Calculated properties

compound; symmetry; functional; formation energy [eV per atom]; experiment
trimolybdenum phosphide; I4̄2m, No. 121; DFT (PBE); -0.36; -
Rb₃Ag₃P₂; R3̄m, No. 166; hybrid DFT (HSE06); -0.35; -
NaLiBe2N2; C2221; r²SCAN+rVV10; -0.85; -
RaAgF6; P-1; DFT (r2SCAN); -2.24; -
Ni₉Ga₇; Immm, No. 71; DFT (r2SCAN); -0.33; -
Tl₅Te₂Cl; I4/mcm, No. 140; DFT (r2SCAN); -0.56; formation enthalpy -377.1 kJ/mol, or -0.4885 eV/atom (298 K, EMF)
Ac2MgO4; I4/mmm; DFT (r2SCAN); -3.28; -
CuNi(TeO₃)₂; P2₁/c, No. 14; r²SCAN+U; -1.08; -
PbSc2S4; Pnma; HSEsol; -1.74; -
Ba₂Mn₂CoAs₂O₂; I4/mmm, No. 139; DFT (r2SCAN); -1.43; -
CrPt4CuZn4; P4mm; DFT (PBE); -0.40; -
TlPbLaSe₆; I422, No. 97; DFT (r2SCAN); -0.85; -
Ca₃Ag₂Si₄; Pbam, No. 55; DFT (r2SCAN); -0.47; -
UAsS; P4/nmm; DFT (r2SCAN); -1.48; -
Th₄Ni₃Pt; Amm2, No. 38; DFT (r2SCAN); -0.60; -
FeCl2·2H2O; Immm; HSE06+D3; -1.20; FeCl2(H2O)2 (C2/m): formation enthalpy -953.1 kJ/mol (298 K)
Na₂ScInBr₆; C2/m, No. 12; r²SCAN+rVV10; -1.58; -
AcAuSn; P6₃mc, No. 186; DFT (r2SCAN); -0.94; -
U₃Si₂B₄; Cmmm, No. 65; DFT (r2SCAN); -0.41; -
Sr₂P₂Se₆; P2₁/c, No. 14; HSEsol; -1.11; -
TlFeSbBr₆; P1̄, No. 2; r²SCAN+rVV10; -0.72; -
Heusler TmAg₂In; -; DFT (PBE); -0.36; -
LuAl2B6; Immm; DFT (PBE); -0.16; -
Co2MnF6; Immm; r²SCAN+rVV10; -2.45; -